Simulation summary

Compound, Symmetry, System, Theory, Remark, Result
Si, -, (Fe_i–Ge_Si) defect complex, r²SCAN, -, binding energy Eb for Ge_Si⁰ + Fe_i⁺ → (Ge_Si-Fe_i)⁺ (isolated defects minus complex) -0.03 eV; binding energy Eb for Ge_Si⁰ + Fe_i⁰ → (Ge_Si-Fe_i)⁰ (isolated defects minus complex) -0.05 eV
MoxCr1−xSi2 (x = 0.238), "P6_222, #180", random substitutional alloy, HSE, -, calculated Eg 1.2 eV
zinc blende BAs, -, (V_B–Si_As) defect complex, HSE, -, net magnetic moment of the defect with charge 0 2 Bohr magnetons; net magnetic moment of the defect with charge -1 1 Bohr magnetons; net magnetic moment of the defect with charge -2 0 Bohr magnetons
WO(P2O7), C2/m, interstitial O, r2SCAN+rVV10 with HSE06 band edges, -, "PL FWHM (300 K, electron capture, initial charge +1) 0.83 eV"
Hf2RuPdBi2, "I-42d, #122", "V_Bi center, at the defect's most favorable μ limit", r2SCAN with HSE06 band edges, -, formation energy with the Fermi level at midgap 4.33 eV
CuAlS2, P-4m2, "Cu on Al's site, in the growth that favours it most", r2SCAN with HSE06 band edges, -, formation energy with the Fermi level at midgap -0.17 eV
calcite-type ScBO3, -, -, r²SCAN, -, calculated Eg 4.8 eV
FeOCl-type TiNI, -, "I_N center, in equilibrium with the competing phases the host would decompose into", r2SCAN+rVV10 with HSE06 band edges, further charges may be stable, formation energy with the Fermi level at midgap 3.36 eV
ZrNiGa, "P-62m, #189", "neutral V_Ni center, 1a position, fractional coordinates 0, 0, 0, nickel-rich environment", r²SCAN, -, defect formation energy 1.6 eV
YMgInS4, "Imma, #74", "V_S center, Wyckoff position 8h (0, 0.02, 0.25)", DD-RSH-CAM, further charges may be stable, (2+/0) charge transition level above the VBM 1.87 eV; (2+/0) charge transition level below the CBM 0.35 eV
CuTa2S6, C2/m, -, r2SCAN+rVV10, -, layer exfoliation energy 21.3 meV Å⁻²; exfoliation energy 70 meV atom⁻¹; single-layer electronic density of states at the Fermi energy 0.46 per eV per atom; Φ_monolayer 5.72 eV; monolayer thickness t (top to bottom atomic plane) 3.63 angstrom
β-MoSi2, P6222, "Sb on Si's site, in the growth that favours it most", r2SCAN with HSE06 band edges, -, formation energy with the Fermi level at midgap 2.51 eV
Ca4LaO(BO3)3, "Cm, #8", "Y_Ca center, 4b site (0, 0.11, 0), under growth conditions most favorable to the defect", r2SCAN with HSE06 band edges, -, "defect formation energy ΔHD,q (q = +1, EF = EV) -3.65 eV; defect formation energy ΔHD,q (q = -1, EF = EV) 6.84 eV"
Rb2Pt(CN)4, "Imma, #74", "S_N center, 8g, (x, y, z) = (0.25, 0.53, 0.25), μi fixed by the compound's decomposition phases", r2SCAN with HSE06 band edges, -, formation energy with the Fermi level at midgap 3.25 eV
CaPdAgGe2(101), "I-4m2, #119", "outermost layer Ag, subsurface Ge", r²SCAN, -, work function φ 4.6 eV
Tb3Co11B4(10-11), "P6/mmm, #191", "outermost layer Co, subsurface TbCo3B", r²SCAN, -, work function φ 4.0 eV
BiRu2O6(10-11), "P-31m, #162", "outermost layer O, subsurface O and Ru", r²SCAN, -, surface energy σ 0.8 J m-2
HP2-SiS2, "P2_1/c, #14", "As_Si center, 4e site (0.2, 0.13, 0.66)", r2SCAN with HSE06 band edges, -, PL band width W(300 K) for hole capture by the -1 state 0.42 eV
AuAsOS, "P2_1, #4", self-trapped hole (STH), r²SCAN, no self-trapped carrier was found, polaron binding energy 0.00 eV
Nb9O21(PO4), I-4, "(120) surface, ending in O over O, O, O and O, from the bulk band edges", HSE, -, electron affinity 5.7 eV
palmierite-type Ba3V2O8, -, "Ba vacancy migration, ion charge: 2, path: the easiest", r2SCAN on a learned potential's paths, -, migration energy 0.98 eV
MnAu, P4/mmm, "(100) surface, ending in Au over Mn", r²SCAN, -, work function φ 4.7 eV
CoGeTe, "Pbca, #61", "Br_Te center, at the defect's most favorable μ limit", r2SCAN with HSE06 band edges, -, "defect formation energy ΔHD,q (q = +1, EF = EV) 0.86 eV; defect formation energy ΔHD,q (q = 0, EF = EV) 1.64 eV"
CaMg3SiN4, "I4_1/a, #88", "Al_Si center, at the defect's most favorable μ limit", r2SCAN with HSE06 band edges, further charges may be stable, "defect formation energy ΔHD,q (q = +1, EF = EV) 1.82 eV; defect formation energy ΔHD,q (q = 0, EF = EV) 1.47 eV; defect formation energy ΔHD,q (q = -1, EF = EV) 2.27 eV"